DFT results

polar orthorhombic (Pca21) Hf0.5Zr0.5O2 with Ba on 3.12% of the cation sites and Ta on 6.25% of the cation sites, stress-free, one quasi-random Zr15Hf14Ta2BaO64 cell, single domain, axis 1 the long one and 3 along the polarization as counted from fluorite | LDA (remark: not checked against measurements) | d33: -3.4 pm/V | d31: -1.7 pm/V | d32: -2.3 pm/V | d15: -1.5 pm/V | d24: 9.6 pm/V | effective d33,f of a film clamped by its substrate, along c: -4.84 pm/V